Simulation summary

MgF₂(s) [P42/mnm], etch reaction MgF2(s) + 2 Hdmae(g) → Mg(dmae)2(g) + 2 HF(g) (dmae = 2-dimethylaminoethoxide) | RPBE//r²SCAN+rVV10 (remark: only r2SCAN+rVV10 has a lab check's verdict) | overall energy of reaction per atom etched: 3.41 eV
ScF₃(s) [Pm-3m], etch reaction ScF3(s) + 2 N2H4(g) → ScF3(N2H4)2(g) | r²SCAN+rVV10 | overall energy of reaction per atom etched: 1.02 eV
HfF4(100), reaction Hf* + 4 F* + 2 NH3(g) → Hf vacancy + HfF2(NH2)2(g) + 2 HF(g) at a top Hf atom (originally bonded to 6 F), 1.52 nm² cell | rev-vdW-DF2//r²SCAN+rVV10 (remark: r2SCAN+rVV10 missed its lab check on which materials etch) | overall energy of reaction per atom etched: 5.02 eV
SnF₄(001) facet, reaction Sn* + 4 F* + Zn(C2H5)2(g) → Sn vacancy + SnF3(C2H5)(g) + ZnF(C2H5)(g) at a top Sn atom (originally bonded to 6 F), surface unit cell of 1.65 nm² | rev-vdW-DF2//r²SCAN+rVV10 (remark: r2SCAN+rVV10 missed its lab check on which materials etch) | overall energy of reaction per atom etched: 2.20 eV